First-principles data

formula & symmetry & functional & ΔH$_{f}$ [eV per atom] \\
\hline
ordered Nb$_{0.5}$Ta$_{0.5}$C & R3m & PET-OMAD-S (machine-learned potential) & -0.01 \\